Calculated properties

Task: estimate the r2SCAN result for Fe4RhCo3 [P4/mmm] (-3.6% biaxial strain in the (001) plane).
Answer: net spin moment 2.29 μB/atom

Task: estimate the PBE+D3(BJ) result for MoSSe [P$\bar{6}$m2, hexagonal] (P$\bar{6}$m2-ordered, unlike-pair fraction 30%).
Answer: atomic volume 18.4 Å3/atom

Q: What does PET-OMat-S (machine-learned potential) give for CuZnO2 [P-4m2] (+1% biaxial strain in the (001) plane)?
A: The atomic volume is 12.0 Å3/atom.

Task: estimate the PBE+U result for NiNbO$_2$F$_2$ [C2/c, monoclinic].
Answer: maximum site-projected spin moment 1.010 Bohr magnetons